First-principles data

Crystal & Symmetry & Theory & Quasi-harmonic atomic volume at room temperature (HSE06) [Å3/atom] & Fraction of the positive contribution to thermal expansion canceled by modes with negative Grüneisen parameters at room temperature (HSE06) [%] \\
\hline
Mg4P6N12Te & P63mc & first-order quasi-harmonic phonons in HSE06 (with r2SCAN's k-mesh correction) & 14.23 & 38 \\
beta-Ge$_3$N$_4$ & No. 176 & first-order quasi-harmonic phonons in HSE06 (with r2SCAN's k-mesh correction) & 12.37 & 29 \\